formula, space group, system, functional, remark, net magnetic moment [μB per atom]
VMn2Cd, Cmmm, -, DFT-PBEsol, doubtful, 0.79
tetragonal WNi, "P4/mmm, tetragonal", at the lattice parameters of WIr, DFT-r2SCAN, -, 0.36
BaMnSnSb, Cmcm, -, DFT-HSE06, -, 1.14
tetragonal MnNi₅Sn₂N₂, "I4/mmm, tetragonal", -, DFT-HSE06, -, 0.28